Simulation summary

According to transition-state theory on PBEsol with r2SCAN+rVV10's prefactor, a single Ru adatom on Cu(111) with a quarter monolayer of I (remark: not checked against measurements; the adatom is metastable, as it's lower once it enters or rearranges the surface; functionals disagree on its spin; the added element's arrangement is assumed) has a single-path hopping rate in the most favourable direction at 25 °C of 8e+08 s⁻¹, a single-path hopping rate in the most favourable direction at 100 °C of 4.3e+09 s⁻¹, a single-path hopping rate in the most favourable direction at 250 °C of 2.9e+10 s⁻¹ and a single-path hopping rate in the most favourable direction at 400 °C of 8.5e+10 s⁻¹.